Computed values

tetragonal Ruddlesden-Popper Sr3Hf2O7 by HSE → calculated band gap E_g 5.22 eV
CuAl [No. 187], under uniaxial strain of -0.75% in the [0001] direction by GGA-PBEsol → D(E) averaged from about 0.2 eV below to about 0.2 eV above E_F 0.248 states/eV per atom, mean Fermi velocity ⟨v_F⟩ 8.479 10⁵ m/s
Pb5Ti3Mn2O15 [Pmm2] by PBE+U → V/N 13.5 A^3/atom
B1 barium monosulfide, under uniaxial strain of +1% in the [001] direction by GGA-PBE → static dielectric constant ε_0 15.3; vs experiment: unstrained BaS (Fm-3m): static permittivity 11.3
CuFeV4O12 [No. 2], under uniaxial strain of +1% in the [100] direction by LDA → lattice parameter a 5.077 Å, lattice parameter b 6.649 Å, c lattice constant 7.010 Å, crystal density 3.940 g cm⁻³, mean distance to the closest neighbouring atom 1.720 Å, minimum distance from O to its nearest neighbors 1.638 Å
bismuth orthosilicate [No. 220], under uniaxial strain of +0.8% in the [001] direction by GGA-PBEsol → energy relative to the unstrained structure 0.281 meV per atom, tension-positive uniaxial stress 1.057 GPa
TaSiC2 [No. 156], ordering with P3m1 symmetry, 12% of pairs unlike by PET-OMAD-S (machine-learned potential) → enthalpy of formation -0.04 eV/atom
ordered Nb0.5Ta0.5Mo [No. 225] by GGA-PBEsol → V/N 16.3 A^3/atom
In5PAs2Sb2 [No. 8] by MACE-MPA-0 (machine-learned potential) → bulk modulus K 47 GPa
RbYS2 [No. 166], biaxially strained by -1% in the (11-20) plane by HSE06@PBE → calculated direct gap E_g,dir 4.058 eV
TiTa2NbC4 [No. 10] by GGA-PBE → D(E) averaged from about 0.2 eV below to about 0.2 eV above E_F 0.326 states/eV per atom
CaBi2SnO6 [No. 148] by HSE → calculated band gap E_g 3.89 eV
NdAuCd [No. 194] by r2SCAN+D3(BJ) (remark: doubtful: it includes the strain energy of another functional's geometry) → enthalpy of formation -0.66 eV/atom
Ba4Se3S [Pm-3m] by MACE-MPA-0 (machine-learned potential) → V/N 36.3 A^3/atom
Sr2ZrTiO6 [No. 123] by MACE-MPA-0 (machine-learned potential) (remark: without LO-TO splitting) → top zone-centre optical mode 783 cm-1
LaPtZnGa [No. 160] by GGA-PBEsol → calculated band gap E_g 0.00 eV
Hf2ZrTiSi4 [No. 6], biaxially strained by -1.6% in the (010) plane by GGA-PBE → calculated band gap E_g 0.00 eV
MgCu4O5 [R-3m] by GGA-PBE → D(E) averaged from about 0.2 eV below to about 0.2 eV above E_F 0.645 states/eV per atom, spin polarization near E_F -28.89 %, max. atomic spin moment m_s 0.395 μ_B
CuAlAsI, sheet by GGA-PBE (remark: doubtful) → WF 4.16 eV
Cd6ZnSTe6 [No. 8], ε_biax = +1% in the (100) plane, all other strains zero by Stillinger-Weber (force field) → energy relative to the unstrained structure 2.151 meV per atom, mean biaxial stress (tension positive) 1.064 GPa
PdZnAl4 [I422], -1.2% biaxial strain in the (100) plane by GGA-PBE → c lattice constant 4.961 Å, crystal density 4.823 g cm⁻³, mean distance to the closest neighbouring atom 2.602 Å, minimum distance from Pd to its nearest neighbors 2.480 Å, longest Pd–X distance (X = first-shell neighbor) 2.671 Å, (100) out-of-plane strain 1.036 %
ordered Ge0.5Si0.5O2 [No. 9], biaxially strained by -2.4% in the (001) plane by GGA-PBE → lattice parameter a 5.009 Å, lattice parameter b 8.660 Å, c lattice constant 8.578 Å, crystal density 2.942 g cm⁻³, mean distance to the closest neighbouring atom 1.649 Å, minimum distance from Si to its nearest neighbors 1.622 Å
cubic disilver oxide by GGA-PBEsol → lowest ω_opt(Γ) (< 0 if imaginary) 43.66 cm-1
YSc2GaN4 [P2/m] by GGA-PBEsol → crystal density 5.413 g cm⁻³, mean distance to the closest neighbouring atom 2.215 Å, lattice parameter a 5.552 Å, lattice parameter b 3.198 Å, c lattice constant 5.634 Å, lattice angle β of the conventional cell 110.9 degrees